Simulation summary

Q: What does r2SCAN meta-GGA give for Mn2Al5 (C2/m)?
A: The average Bader charge of Mn is -0.75 e and the average Bader charge of Al is 0.30 e.

Task: estimate the r2SCAN meta-GGA result for NiAl (R-3).
Answer: average Bader charge of Ni -1.86 e and average Bader charge of Al 1.86 e

Q: What does r2SCAN meta-GGA give for Fe2CoPd3 (Cmmm)?
A: The average Bader charge of Fe is 0.65 e, the average Bader charge of Co is 0.30 e and the average Bader charge of Pd is -0.53 e.

Q: What does r2SCAN meta-GGA give for V4MoS8 (P63/mmc)?
A: The average Bader charge of V is 1.41 e, the average Bader charge of Mo is 1.45 e and the average Bader charge of S is -0.89 e.

Q: What does r2SCAN+rVV10 give for LaHICl (P63mc)?
A: The average Bader charge of La is 1.92 e, the average Bader charge of H is -0.61 e, the average Bader charge of I is -0.58 e and the average Bader charge of Cl is -0.73 e.

Q: What does r2SCAN+rVV10 give for C4H8Br2N4Zn (P21/c)?
A: The average Bader charge of Zn is 1.14 e, the average Bader charge of C is 0.55 e, the average Bader charge of N is -0.85 e, the average Bader charge of H is 0.17 e and the average Bader charge of Br is -0.64 e.

Q: What does r2SCAN meta-GGA give for Mg2Ga2Al3 (Cmmm)?
A: The average Bader charge of Mg is 1.54 e, the average Bader charge of Ga is -1.08 e and the average Bader charge of Al is -0.31 e.

Task: estimate the r2SCAN+rVV10 result for NaH4I (Immm).
Answer: average Bader charge of Na 0.87 e, average Bader charge of H -0.01 e and average Bader charge of I -0.84 e

Q: What does r2SCAN meta-GGA give for Yb2Zn(SO4)2(TeO3)2 (P-1)?
A: The average Bader charge of Yb is 2.28 e, the average Bader charge of Zn is 1.42 e, the average Bader charge of Te is 2.41 e, the average Bader charge of S is 4.11 e and the average Bader charge of O is -1.36 e.

Q: What does r2SCAN+rVV10 give for C13H10N4S (C2/c)?
A: The average Bader charge of C is 0.08 e, the average Bader charge of H is 0.09 e, the average Bader charge of N is -0.45 e and the average Bader charge of S is -0.12 e.

Q: What does r2SCAN meta-GGA give for Cs5PaF9 (Cmc21)?
A: The average Bader charge of Cs is 0.91 e, the average Bader charge of Pa is 2.92 e and the average Bader charge of F is -0.83 e.

Task: estimate the r2SCAN meta-GGA result for LiAgPtCl6 (P-31c).
Answer: average Bader charge of Li 0.91 e, average Bader charge of Ag 0.71 e, average Bader charge of Pt 1.07 e and average Bader charge of Cl -0.45 e

Q: What does r2SCAN meta-GGA give for LiEu(SO4)2 (P-4n2)?
A: The average Bader charge of Li is 0.89 e, the average Bader charge of Eu is 2.19 e, the average Bader charge of S is 4.06 e and the average Bader charge of O is -1.40 e.

Q: What does r2SCAN+rVV10 give for Rb3Tl2Cl3F2 (I4/mmm)?
A: The average Bader charge of Rb is 0.85 e, the average Bader charge of Tl is 0.80 e, the average Bader charge of Cl is -0.85 e and the average Bader charge of F is -0.81 e.

Task: estimate the r2SCAN+rVV10 result for Sr5Ga2As6 (Pbam).
Answer: average Bader charge of Sr 1.41 e, average Bader charge of Ga 0.50 e and average Bader charge of As -1.34 e

Task: estimate the r2SCAN meta-GGA result for BaIrIn (P21/c).
Answer: average Bader charge of Ba 1.24 e, average Bader charge of Ir -1.31 e and average Bader charge of In 0.07 e

Task: estimate the r2SCAN meta-GGA result for BaCa4Ag2 (P21/m).
Answer: average Bader charge of Ba 0.95 e, average Bader charge of Ca 1.02 e and average Bader charge of Ag -2.51 e

Task: estimate the r2SCAN+rVV10 result for Tl2PbMgBr6 (P21/c).
Answer: average Bader charge of Tl 0.70 e, average Bader charge of Pb 1.21 e, average Bader charge of Mg 1.72 e and average Bader charge of Br -0.72 e

Q: What does r2SCAN meta-GGA give for EuPdGa3 (Cmcm)?
A: The average Bader charge of Eu is 1.36 e, the average Bader charge of Pd is -0.92 e and the average Bader charge of Ga is -0.15 e.

Task: estimate the r2SCAN meta-GGA result for PbTc2O6 (R-3m).
Answer: average Bader charge of Pb 1.48 e, average Bader charge of Tc 2.37 e and average Bader charge of O -1.04 e

Task: estimate the r2SCAN meta-GGA result for RhPd2Sb6 (P-31m).
Answer: average Bader charge of Rh -0.53 e, average Bader charge of Pd -0.58 e and average Bader charge of Sb 0.28 e

Q: What does r2SCAN+rVV10 give for BaMgP (P4/nmm)?
A: The average Bader charge of Ba is 0.89 e, the average Bader charge of Mg is 1.59 e and the average Bader charge of P is -2.40 e.

Q: What does r2SCAN+U give for RbNiPuBr6 (P-31c)?
A: The average Bader charge of Rb is 0.88 e, the average Bader charge of Ni is 1.06 e, the average Bader charge of Pu is 1.96 e and the average Bader charge of Br is -0.65 e.

Q: What does r2SCAN+rVV10 give for N2TeSe2 (C2/m)?
A: The average Bader charge of N is -0.01 e, the average Bader charge of Te is 0.91 e and the average Bader charge of Se is -0.44 e.

Q: What does r2SCAN+U give for Na2AgPuI6 (R3)?
A: The average Bader charge of Na is 0.87 e, the average Bader charge of Ag is 0.45 e, the average Bader charge of Pu is 1.79 e and the average Bader charge of I is -0.66 e.

Task: estimate the r2SCAN meta-GGA result for Zr6WRh5 (Immm).
Answer: average Bader charge of Zr 1.51 e, average Bader charge of W -1.32 e and average Bader charge of Rh -1.55 e

Q: What does r2SCAN meta-GGA give for Pd6Al2Ge (P42/mnm)?
A: The average Bader charge of Pd is -0.70 e, the average Bader charge of Al is 1.83 e and the average Bader charge of Ge is 0.52 e.

Q: What does r2SCAN meta-GGA give for MgCu2In2 (P-3m1)?
A: The average Bader charge of Mg is 1.56 e, the average Bader charge of Cu is -0.76 e and the average Bader charge of In is -0.02 e.

Task: estimate the r2SCAN+rVV10 result for ordered Cs0.5Rb1.5O (Pn-3m).
Answer: average Bader charge of Cs 0.70 e, average Bader charge of Rb 0.76 e and average Bader charge of O -1.49 e

Q: What does r2SCAN meta-GGA give for LaY2Cu4Ga2 (C2/m)?
A: The average Bader charge of La is 1.33 e, the average Bader charge of Y is 1.57 e, the average Bader charge of Cu is -0.77 e and the average Bader charge of Ga is -0.70 e.

Task: estimate the r2SCAN meta-GGA result for Au4GaSn (Cmc21).
Answer: average Bader charge of Au -0.39 e, average Bader charge of Ga 0.79 e and average Bader charge of Sn 0.77 e

Q: What does r2SCAN meta-GGA give for BaPdAl2 (Cmcm)?
A: The average Bader charge of Ba is 1.18 e, the average Bader charge of Pd is -2.88 e and the average Bader charge of Al is 0.85 e.